Computed values

Crystal	Symmetry	Case	Method	Remark	Principal value of A(¹⁹F) with the smallest magnitude [MHz]	¹⁹F principal hyperfine coupling constant (intermediate in magnitude) [MHz]	¹⁹F hyperfine A-tensor eigenvalue with the largest absolute value [MHz]	Core contribution to the ¹⁹F Fermi-contact hyperfine coupling [MHz]
quartz (SiO₂)	P3₂21, trigonal	arsenic–fluorine complex (As_Si–Fᵢ), charge +1, spin 1/2, about C1 symmetry, nucleus: F with 1 O at 1.93 Å, part of the defect and with the most spin	HSE06	in a test radical the isotropic part was over 25% off the all-electron value	-435	-443	2565	-714
beta-Ga₂O₃	-	fluorine–vacancy complex (F_O–V_Ga), charge 0, spin 1, on the Ga site with 4 O at a mean 1.84 Å and the O site with 3 Ga at a mean 1.91 Å, about C1 symmetry, nucleus: F with 2 Ga at 1.95 to 1.97 Å, part of the defect, 6.33 Å from the atom with the most spin	HSE06	in a test radical the isotropic part was over 25% off the all-electron value	-1.06	-1.56	2.36	-0.39
ZnGaInO₄	P2/m, monoclinic	fluorine–nitrogen complex (F_O–N_O), Ga and Zn ordered in rows, charge +1, spin 1/2, on the O site with 2 Ga and 2 Zn at a mean 2.03 Å and the O site with 3 In and 1 Zn at a mean 2.12 Å, about Cs symmetry, nucleus: F with 1 Zn at 2.20 Å and 3 In at 2.29 to 2.30 Å, part of the defect, 2.86 Å from the atom with the most spin	HSE06	in a test radical the isotropic part was over 25% off the all-electron value	4.46	5.41	45.9	-7.33
rutile GeO₂	P4₂/mnm, tetragonal	fluorine–vacancy complex (F_O–V_Ge), charge -2, spin 1/2, about Cs symmetry, nucleus: F with 2 Ge at 1.90 to 1.91 Å, part of the defect, 3.97 Å from the atom with the most spin	HSE06	in a test radical the isotropic part was over 25% off the all-electron value	-1.07	-1.33	1.94	0.02
4H-SiC	P63mc	interstitial F next to interstitial O, 4H polytype, charge 0, spin 1/2, about Cs symmetry, nucleus: F with 2 Si at 1.80 to 2.06 Å, part of the defect, 2.09 Å from the atom with the most spin	HSE06	this charge is never the stable one; in a test radical the isotropic part was over 25% off the all-electron value	110	114	310	-41.8